According to DFT (r2SCAN), Al6PdLa2Si4 in #166 has an interband contribution to ε2 at 3 eV of 16 and an interband contribution to ε2 at 5 eV of 9.6.
According to DFT (r2SCAN), HfZr3Ge2C2 in P3m1 has an interband contribution to ε2 at 0.5 eV of 37, an interband contribution to ε2 at 0.75 eV of 22, an interband contribution to ε2 at 1 eV of 19, an interband contribution to ε2 at 1.25 eV of 18, an interband contribution to ε2 at 1.5 eV of 19 and an interband contribution to ε2 at 2 eV of 20.
According to r2SCAN+rVV10, Y8CTe3Se3 in #166 has an interband contribution to ε2 at 3 eV of 3.7 and an interband contribution to ε2 at 5 eV of 6.6.
At the DFT (r2SCAN) level, Zr4PdN2 in Cmcm shows an interband contribution to ε2 at 0.5 eV of 52, an interband contribution to ε2 at 0.75 eV of 40, an interband contribution to ε2 at 1 eV of 34, an interband contribution to ε2 at 1.25 eV of 27, an interband contribution to ε2 at 1.5 eV of 21 and an interband contribution to ε2 at 2 eV of 16.
According to DFT (r2SCAN), trivanadium tetrasulfide in #176 has an interband contribution to ε2 at 0.5 eV of 6.4, an interband contribution to ε2 at 0.75 eV of 9.1, an interband contribution to ε2 at 1 eV of 9.8, an interband contribution to ε2 at 1.25 eV of 11, an interband contribution to ε2 at 1.5 eV of 10 and an interband contribution to ε2 at 2 eV of 7.0.
According to DFT (r2SCAN), Al3Mo4 in #139 has an interband contribution to ε2 at 3 eV of 26 and an interband contribution to ε2 at 5 eV of 14.
At the DFT (r2SCAN) level, ScRuRh2B in P4/mmm shows an interband contribution to ε2 at 0.5 eV of 26, an interband contribution to ε2 at 0.75 eV of 37, an interband contribution to ε2 at 1 eV of 22, an interband contribution to ε2 at 1.25 eV of 19, an interband contribution to ε2 at 1.5 eV of 14 and an interband contribution to ε2 at 2 eV of 22.
At the DFT (r2SCAN) level, Al2Ga9Sr3 in #71 shows an interband contribution to ε2 at 0.5 eV of 81, an interband contribution to ε2 at 0.75 eV of 42, an interband contribution to ε2 at 1 eV of 30, an interband contribution to ε2 at 1.25 eV of 26, an interband contribution to ε2 at 1.5 eV of 26 and an interband contribution to ε2 at 2 eV of 31.
At the DFT (r2SCAN) level, Sc3NiCu2 in Cmmm shows an interband contribution to ε2 at 3 eV of 8.4 and an interband contribution to ε2 at 5 eV of 7.3.
At the DFT (r2SCAN) level, ScHfNiRu in F-43m shows an interband contribution to ε2 at 3 eV of 13 and an interband contribution to ε2 at 5 eV of 13.
At the DFT (r2SCAN) level, Ga6IrSr2 in #164 shows an interband contribution to ε2 at 3 eV of 13 and an interband contribution to ε2 at 5 eV of 7.2.
According to DFT (r2SCAN), ordered Nb3In0.5Ga0.5 in #148 has an interband contribution to ε2 at 0.5 eV of 133, an interband contribution to ε2 at 0.75 eV of 61, an interband contribution to ε2 at 1 eV of 36, an interband contribution to ε2 at 1.25 eV of 31, an interband contribution to ε2 at 1.5 eV of 30 and an interband contribution to ε2 at 2 eV of 27.
According to DFT (r2SCAN), Ir2CuSn in Fm-3m has an interband contribution to ε2 at 3 eV of 12 and an interband contribution to ε2 at 5 eV of 6.6.
According to DFT (r2SCAN), Ir2BaGeP in #107 has an interband contribution to ε2 at 0.5 eV of 8.7, an interband contribution to ε2 at 0.75 eV of 5.3, an interband contribution to ε2 at 1 eV of 5.7, an interband contribution to ε2 at 1.25 eV of 13, an interband contribution to ε2 at 1.5 eV of 14 and an interband contribution to ε2 at 2 eV of 18.
At the DFT (r2SCAN) level, RuNiCa in #74 shows an interband contribution to ε2 at 3 eV of 11 and an interband contribution to ε2 at 5 eV of 6.3.
At the DFT (r2SCAN) level, Al6Cu6Mg in #71 shows an interband contribution to ε2 at 3 eV of 16 and an interband contribution to ε2 at 5 eV of 5.6.
According to DFT (r2SCAN), RuSc3Si3 in #62 has an interband contribution to ε2 at 3 eV of 14 and an interband contribution to ε2 at 5 eV of 9.4.
At the DFT (r2SCAN) level, MgZr4 in I4/m shows an interband contribution to ε2 at 3 eV of 16 and an interband contribution to ε2 at 5 eV of 6.4.
At the DFT (r2SCAN) level, SnSc2YB in #123 shows an interband contribution to ε2 at 3 eV of 20 and an interband contribution to ε2 at 5 eV of 6.3.
According to DFT (r2SCAN), WGa4 in Im-3m has an interband contribution to ε2 at 3 eV of 12 and an interband contribution to ε2 at 5 eV of 12.
At the r2SCAN+rVV10 level, Pd2Te3 in #166 shows an interband contribution to ε2 at 0.5 eV of 88, an interband contribution to ε2 at 0.75 eV of 79, an interband contribution to ε2 at 1 eV of 53, an interband contribution to ε2 at 1.25 eV of 36, an interband contribution to ε2 at 1.5 eV of 29 and an interband contribution to ε2 at 2 eV of 14.
According to DFT (r2SCAN), Cu5IrMg6 in #65 has an interband contribution to ε2 at 3 eV of 7.0 and an interband contribution to ε2 at 5 eV of 4.2.
According to DFT (r2SCAN), InZn8Ni4 in #139 has an interband contribution to ε2 at 3 eV of 19 and an interband contribution to ε2 at 5 eV of 5.1.
According to DFT (r2SCAN), AgPt2Ca2 in #15 has an interband contribution to ε2 at 0.5 eV of 49, an interband contribution to ε2 at 0.75 eV of 34, an interband contribution to ε2 at 1 eV of 25, an interband contribution to ε2 at 1.25 eV of 16, an interband contribution to ε2 at 1.5 eV of 15 and an interband contribution to ε2 at 2 eV of 13.
According to DFT (r2SCAN), Zn2Ni2Nb in #65 has an interband contribution to ε2 at 3 eV of 16 and an interband contribution to ε2 at 5 eV of 8.4.
According to DFT (r2SCAN), ordered Ba0.5Sr0.5Mg3 in #38 has an interband contribution to ε2 at 3 eV of 4.6 and an interband contribution to ε2 at 5 eV of 1.9.
According to DFT (r2SCAN), ZnPd3Mg4 in #123 has an interband contribution to ε2 at 0.5 eV of 77, an interband contribution to ε2 at 0.75 eV of 59, an interband contribution to ε2 at 1 eV of 31, an interband contribution to ε2 at 1.25 eV of 25, an interband contribution to ε2 at 1.5 eV of 15 and an interband contribution to ε2 at 2 eV of 11.
According to r2SCAN+rVV10, PtTa2Se4S2 in #12 has an interband contribution to ε2 at 0.5 eV of 3.9, an interband contribution to ε2 at 0.75 eV of 5.1, an interband contribution to ε2 at 1 eV of 3.3, an interband contribution to ε2 at 1.25 eV of 3.2, an interband contribution to ε2 at 1.5 eV of 3.7 and an interband contribution to ε2 at 2 eV of 6.5.
At the DFT (r2SCAN) level, Zn8Ni4Hf in #139 shows an interband contribution to ε2 at 0.5 eV of 118, an interband contribution to ε2 at 0.75 eV of 65, an interband contribution to ε2 at 1 eV of 36, an interband contribution to ε2 at 1.25 eV of 22, an interband contribution to ε2 at 1.5 eV of 16 and an interband contribution to ε2 at 2 eV of 18.
At the DFT (r2SCAN) level, ZnTaTi2C in #123 shows an interband contribution to ε2 at 3 eV of 15 and an interband contribution to ε2 at 5 eV of 8.7.
According to DFT (r2SCAN), GaMgCa in #59 has an interband contribution to ε2 at 0.5 eV of 39, an interband contribution to ε2 at 0.75 eV of 18, an interband contribution to ε2 at 1 eV of 17, an interband contribution to ε2 at 1.25 eV of 29, an interband contribution to ε2 at 1.5 eV of 28 and an interband contribution to ε2 at 2 eV of 26.
At the DFT (r2SCAN) level, Pt2SrBa2 in #12 shows an interband contribution to ε2 at 0.5 eV of 30, an interband contribution to ε2 at 0.75 eV of 28, an interband contribution to ε2 at 1 eV of 18, an interband contribution to ε2 at 1.25 eV of 12, an interband contribution to ε2 at 1.5 eV of 9.3 and an interband contribution to ε2 at 2 eV of 8.4.